Computed values

Within Boltzmann equation in r²SCAN+rVV10, CuGa3As2Te2 in P-4m2 is found to have a fraction of the phonon thermal conductivity carried by interband tunneling at 300 K (r2SCAN BTE) of 0.48 %, a ratio of largest to smallest principal lattice thermal conductivity at 300 K from the phonon Boltzmann equation at the r²SCAN level of 1.58, a minimum over directions of the lattice thermal conductivity κ<sub>l</sub> at 300 K from r2SCAN Boltzmann transport of 9.88 W/m·K, an average phonon broadening relative to mode frequency at 300 K from the BTE with the r2SCAN functional of 0.69 % and a mean phonon thermal conductivity κ<sub>ph</sub> at 300 K calculated using r2SCAN with van der Waals corrections of 13.74 W/m·K.

Within DFT (r2SCAN), Sc<sub>5</sub>NiPb<sub>3</sub> in P6<sub>3</sub>/mcm, #193 is found to have a width of the hyperbolic energy window of 0.00 eV, a CIELAB chroma C*<sub>ab</sub> of 5, a L* of 76, a redness (a*) of -2, a b* value of 4 and a lowest principal plasma energy of 1.58 eV.

Within hybrid DFT (HSE06), Zn<sub>3</sub>BeS<sub>4</sub> in I-42m, #121 (temperature: 300) is found to have a κ<sub>L</sub>,c (300 K, BTE, HSE06) of 19.65 W/m·K.

Ca<sub>2</sub>V<sub>3</sub>O<sub>8</sub> in C2/m, #12 was studied in HSE06, on the structure from r²SCAN+U, of the electrons alone, at long wavelengths, where its index of refraction calculated with HSE06 equals 2.082 and its HSE06 birefringence equals 0.389.

AgZn<sub>2</sub>AlS<sub>4</sub> in I-42m, #121 was studied in hybrid DFT (HSE06), where its theoretical VBM–CBM gap equals 3.14 eV.

Within r²SCAN+rVV10, the (010) surface of Pd3AgBi in P21/m is found to have a work function Φ of 4.67 eV.

Within AMSET without the carriers' screening of phonons (r²SCAN's bands fitted to HSE06's, with spin-orbit coupling), Ba<sub>2</sub>ZnSb<sub>2</sub> in Ibam, #72 is found to have a relative contribution of polar optical phonons to hole scattering in the pure crystal at 900 K of 97 %, a p-type power factor anisotropy at 900 K (AMSET, best-axis peak over worst-axis value at the same doping) of 10.9, a p-type PF_max (AMSET, best axis, 900 K) of 25.4 μW/(cm K²), an electrical conductivity σ computed with AMSET for 10¹⁹ cm⁻³ hole doping at 900 K of 22 S/cm and an AMSET-calculated mobility at 900 K for a hole concentration of 10¹⁹ cm⁻³ of 12 cm² V⁻¹ s⁻¹.

Within DFT (r2SCAN), Ir<sub>2</sub>ZrSi in Pnma, #62 is found to have a heat of formation of -1.00 eV/atom.